Computed values

crystal & space group & case & functional & remark & result \\
\hline
BaLaCuSe2S & Cmcm & electrons & r²SCAN + SOC & - & Seebeck coefficient at 300 K (doping 1e+18 per cm³) -433 μV/K; Seebeck coefficient at 300 K (doping 1e+19 per cm³) -240 μV/K; Seebeck coefficient at 300 K (doping 1e+20 per cm³) -84 μV/K \\
tetragonal CsPb2Cl5 & I4/mcm & electrons & r²SCAN + SOC & - & Seebeck coefficient at 300 K (doping 1e+18 per cm³) -552 μV/K; Seebeck coefficient at 300 K (doping 1e+19 per cm³) -354 μV/K; Seebeck coefficient at 300 K (doping 1e+20 per cm³) -164 μV/K; Seebeck coefficient at 300 K (doping 1e+21 per cm³) -63 μV/K \\
Lu2TiO5 & C2/c & holes & r²SCAN + SOC & - & Seebeck coefficient at 300 K (doping 1e+18 per cm³) 697 μV/K; Seebeck coefficient at 300 K (doping 1e+19 per cm³) 499 μV/K; Seebeck coefficient at 300 K (doping 1e+20 per cm³) 306 μV/K; Seebeck coefficient at 300 K (doping 1e+21 per cm³) 148 μV/K \\
monoclinic Hg$_2$As$_3$Br & #15 & n-type carriers & HSE06 + SOC & - & Seebeck coefficient at 300 K (doping 1e+18 per cm³) -435 μV/K; Seebeck coefficient at 300 K (doping 1e+19 per cm³) -243 μV/K; Seebeck coefficient at 300 K (doping 1e+20 per cm³) -98 μV/K; Seebeck coefficient at 300 K (doping 1e+21 per cm³) -27 μV/K \\
rhombohedral SrZn(CO$_3$)$_2$ & #148 & n-type carriers & r²SCAN + SOC & - & Seebeck coefficient at 300 K (doping 1e+18 per cm³) -496 μV/K; Seebeck coefficient at 300 K (doping 1e+19 per cm³) -300 μV/K; Seebeck coefficient at 300 K (doping 1e+20 per cm³) -125 μV/K; Seebeck coefficient at 300 K (doping 1e+21 per cm³) -33 μV/K \\
Sb2SeS2 & R-3m & electrons & HSE06 + SOC & - & Seebeck coefficient at 300 K (doping 1e+18 per cm³) -362 μV/K; Seebeck coefficient at 300 K (doping 1e+19 per cm³) -181 μV/K; Seebeck coefficient at 300 K (doping 1e+20 per cm³) -51 μV/K \\
tetragonal Na$_2$Au & #140 & n-type carriers & r²SCAN + SOC & The undoped crystal's own electrons and holes change the coefficient by 10 μV/K or more up to 10²¹ per cm³ at 300 K, up to 10²¹ at 600 K and up to 10²¹ at 900 K, and the second set's often at heavier doping and lower temperature too. Those values hang on the overlap, and on giving electrons and holes the same relaxation time. r2SCAN can close a real gap & Seebeck coefficient at 300 K (doping 1e+18 per cm³) -2 μV/K; Seebeck coefficient at 300 K (doping 1e+19 per cm³) -2 μV/K; Seebeck coefficient at 300 K (doping 1e+20 per cm³) -2 μV/K; Seebeck coefficient at 300 K (doping 1e+21 per cm³) -1 μV/K \\
BaB6 & Pm-3m & electrons & HSE06 + SOC & - & Seebeck coefficient at 300 K (doping 1e+18 per cm³) -418 μV/K; Seebeck coefficient at 300 K (doping 1e+19 per cm³) -226 μV/K; Seebeck coefficient at 300 K (doping 1e+20 per cm³) -75 μV/K \\
CaMg2Sb2 & P-3m1 & electrons & r²SCAN + SOC & The undoped crystal's own electrons and holes change the coefficient by 10 μV/K or more up to 10¹⁸ per cm³ at 900 K, and the second set's often at heavier doping and lower temperature too. Those values hang on the gap, and on giving electrons and holes the same relaxation time. r2SCAN usually makes a gap too narrow. HSE06 gives these bands a gap of 1.14 eV & Seebeck coefficient at 300 K (doping 1e+18 per cm³) -508 μV/K; Seebeck coefficient at 300 K (doping 1e+19 per cm³) -312 μV/K; Seebeck coefficient at 300 K (doping 1e+20 per cm³) -137 μV/K; Seebeck coefficient at 300 K (doping 1e+21 per cm³) -37 μV/K \\
orthorhombic KAsO$_2$ (potassium metaarsenite) & #57 & n-type carriers & r²SCAN + SOC & - & Seebeck coefficient at 300 K (doping 1e+18 per cm³) -699 μV/K; Seebeck coefficient at 300 K (doping 1e+19 per cm³) -502 μV/K; Seebeck coefficient at 300 K (doping 1e+20 per cm³) -308 μV/K; Seebeck coefficient at 300 K (doping 1e+21 per cm³) -137 μV/K \\
monoclinic C$_{16}$H$_{16}$I$_2$O$_{14}$Zn$_2$ & #5 & n-type carriers & r²SCAN + SOC & The electrons are so heavy that they may hop rather than move in bands, which the calculation assumes & Seebeck coefficient at 300 K (doping 1e+18 per cm³) -717 μV/K; Seebeck coefficient at 300 K (doping 1e+19 per cm³) -519 μV/K; Seebeck coefficient at 300 K (doping 1e+20 per cm³) -318 μV/K; Seebeck coefficient at 300 K (doping 1e+21 per cm³) -97 μV/K \\
TlClO4 & Pnma & electrons & HSE06 + SOC & - & Seebeck coefficient at 300 K (doping 1e+18 per cm³) -541 μV/K; Seebeck coefficient at 300 K (doping 1e+19 per cm³) -345 μV/K; Seebeck coefficient at 300 K (doping 1e+20 per cm³) -170 μV/K; Seebeck coefficient at 300 K (doping 1e+21 per cm³) -63 μV/K \\
monoclinic CsAg$_3$Se$_2$ & #12 & n-type carriers & r²SCAN + SOC & The undoped crystal's own electrons and holes change the coefficient by 10 μV/K or more up to 10¹⁸ per cm³ at 600 K and up to 10¹⁹ at 900 K, and the second set's often at heavier doping and lower temperature too. Those values hang on the gap, and on giving electrons and holes the same relaxation time. r2SCAN usually makes a gap too narrow. HSE06 gives these bands a gap of 0.94 eV & Seebeck coefficient at 300 K (doping 1e+18 per cm³) -289 μV/K; Seebeck coefficient at 300 K (doping 1e+19 per cm³) -121 μV/K; Seebeck coefficient at 300 K (doping 1e+20 per cm³) -38 μV/K \\
orthorhombic GaGeF$_5$ & #71 & n-type carriers & r²SCAN + SOC & - & Seebeck coefficient at 300 K (doping 1e+18 per cm³) -539 μV/K; Seebeck coefficient at 300 K (doping 1e+19 per cm³) -343 μV/K; Seebeck coefficient at 300 K (doping 1e+20 per cm³) -163 μV/K; Seebeck coefficient at 300 K (doping 1e+21 per cm³) -46 μV/K \\
triclinic SrZr(PO$_4$)$_2$ & #2 & n-type carriers & r²SCAN + SOC & The electrons are so heavy that they may hop rather than move in bands, which the calculation assumes & Seebeck coefficient at 300 K (doping 1e+18 per cm³) -729 μV/K; Seebeck coefficient at 300 K (doping 1e+19 per cm³) -531 μV/K; Seebeck coefficient at 300 K (doping 1e+20 per cm³) -333 μV/K; Seebeck coefficient at 300 K (doping 1e+21 per cm³) -145 μV/K \\
monoclinic Li$_2$TaO$_3$ & #12 & n-type carriers & r²SCAN + SOC & The undoped crystal's own electrons and holes change the coefficient by 10 μV/K or more up to 10¹⁸ per cm³ at 600 K and up to 10²⁰ at 900 K, and the second set's often at heavier doping and lower temperature too. Those values hang on the gap, and on giving electrons and holes the same relaxation time. r2SCAN usually makes a gap too narrow. HSE06 gives these bands a gap of 1.46 eV & Seebeck coefficient at 300 K (doping 1e+18 per cm³) -643 μV/K; Seebeck coefficient at 300 K (doping 1e+19 per cm³) -446 μV/K; Seebeck coefficient at 300 K (doping 1e+20 per cm³) -253 μV/K; Seebeck coefficient at 300 K (doping 1e+21 per cm³) -88 μV/K \\